Within binary-encounter-Bethe (BEB) theory on Hartree-Fock orbitals with an ωB97M-V threshold, gaseous ZnH(NEtMe) (name: (ethylmethylamido)hydridozinc) (remark: not checked against measurements) is found to have a σ_max (total electron-impact ionization) of 13.7 Å² and an electron impact energy at maximum σ_ion of 78 eV.